First-principles data

Au3Pd (No. 139) was studied in DFT-HSE06 (remark: doubtful: it includes the strain energy of another functional's geometry), where its energy relative to the Pmm2 phase equals -40.78 meV/atom.